formula; system; method; remark; result
amorphous In-Ga-Zn-O (In:Ga:Zn = 4:2:3); "Ga atom (with a share of the trapped electrons; neighbours O at 1.89, 1.92 and 1.92 Å; nearest metal Zn at 2.53 Å; 1.62 Å from the defect) at an O vacancy (charge 0; the missing O was bonded to 1 In, 1 Ga and 1 Zn; nearest metals Ga at 1.6 Å, Zn at 1.7 Å, In at 2.3 Å, In at 3.0 Å and Zn at 3.1 Å)"; r2SCAN; "such values missed their lab check; a learned potential made the glass"; "quadrupole coupling C_Q of ⁷¹Ga -16.9 MHz; field-gradient asymmetry η 0.75"
InGaZnO₄ in a low-density amorphous state at 5.24 g/cm³; "Ga atom (bonded to 4 O; 2.97 Å from the defect) at interstitial H (charge -1; as H on metal; nearest metals Ga at 1.5 Å, Zn at 2.7 Å, Ga at 2.8 Å, Ga at 3.0 Å and In at 3.0 Å)"; r2SCAN; "such values missed their lab check; a learned potential made the glass; usually not the lowest form at this charge"; "quadrupole coupling C_Q of ⁷¹Ga 25.2 MHz; field-gradient asymmetry η 0.19"
Ga₂O₃ in the amorphous phase; "Ga atom (bonded to 5 O; 2.16 Å from the defect) at an O vacancy holding one H (charge -1; as H on metal; the missing O was bonded to 3 Ga; nearest metals Ga at 1.7 Å, Ga at 1.9 Å, Ga at 2.2 Å, Ga at 2.7 Å and Ga at 3.2 Å)"; r2SCAN; "such values missed their lab check; a learned potential made the glass; metals trap two of the electrons, and in HSE06 such forms are almost never as stable as charge +1"; "quadrupole coupling C_Q of ⁷¹Ga -17.2 MHz; field-gradient asymmetry η 0.38"
amorphous In-Ga-Zn-O (In:Ga:Zn = 3:1:2); "Ga atom (bonded to 5 O; 2.85 Å from the defect) at interstitial H (charge -1; as a hydroxyl; nearest metals Zn at 2.5 Å, Ga at 2.9 Å, In at 2.9 Å, Ga at 2.9 Å and In at 3.0 Å)"; LAK on r²SCAN geometries; "such values missed their lab check; a learned potential made the glass; it may ionize in a larger cell; metals trap two of the electrons, and in HSE06 such forms are almost never as stable as charge +1"; quadrupole coupling C_Q of ⁷¹Ga -26.8 MHz
amorphous In-Ga-Zn oxide (In:Ga:Zn = 5:1:3); "Ga atom (neighbours O at 1.90, 1.92, 1.96 and 1.99 Å; H at 1.74 Å; nearest metal In at 3.07 Å; 1.74 Å from the defect) at an O vacancy holding one H (charge +1; as H on metal; the missing O was bonded to 3 In and 1 Ga; nearest metals Ga at 1.8 Å, In at 2.2 Å, In at 2.3 Å, In at 2.3 Å and In at 3.4 Å)"; LAK on r²SCAN geometries; "such values missed their lab check; a learned potential made the glass; the sign means little, as η is near 1"; "quadrupole coupling C_Q of ⁷¹Ga -22.1 MHz; field-gradient asymmetry η 0.92"
amorphous In-Ga-Zn-O (In:Ga:Zn = 1:4:1); "Ga atom (bonded to 4 O; 3.32 Å from the defect) at an O vacancy (charge 0; the missing O was bonded to 1 In and 2 Ga; nearest metals Ga at 1.6 Å, Ga at 1.7 Å, In at 2.0 Å, Ga at 3.0 Å and Ga at 3.3 Å)"; r2SCAN; "such values missed their lab check; a learned potential made the glass"; "quadrupole coupling C_Q of ⁷¹Ga -17.3 MHz; field-gradient asymmetry η 0.41"
amorphous In-Ga oxide (In:Ga = 3:1); Ga atom (bonded to 4 O at 1.82 to 1.87 Å), defect-free, quenched sample 4; r2SCAN; "such values missed their lab check; a learned potential made the glass"; "quadrupole coupling C_Q of ⁷¹Ga 9.2 MHz; field-gradient asymmetry η 0.56"
amorphous Ga-Zn-O with Ga:Zn = 1:1; Ga atom (bonded to 4 O at 1.79 to 1.89 Å), melt-quench model no. 1, without defects; r²SCAN with semicore states; "such values missed their lab check; a learned potential made the glass; the sign means little, as η is near 1"; quadrupole coupling C_Q of ⁷¹Ga -20.9 MHz